Calculated properties

compound	functional	result
the gas-phase oxidative addition PtCl2(CO) + PH3 → PtH(PH2)Cl2(CO)	ωB97X-D3(BJ)	Hirshfeld charge q_Pt in reactant 1 0.41 e; internuclear distance of the reacting P–H bond in the second reactant 1.42 Å; P–H Mayer bond order in the second reactant (reacting bond) 0.98; q(P) (Hirshfeld, second reactant) 0.02 e
gas-phase oxygen atom transfer reaction Pt(CH2CHCH2)2 + N2O → PtO(CH2CHCH2)2 + N2	ωB97X-D3(BJ)	Hirshfeld charge q_Pt in reactant 1 0.27 e; internuclear distance of the reacting N–O bond in the second reactant 1.18 Å; N–O Mayer bond order in the second reactant (reacting bond) 1.74; Hirshfeld partial charge on N at the reaction site of the second reactant 0.22 e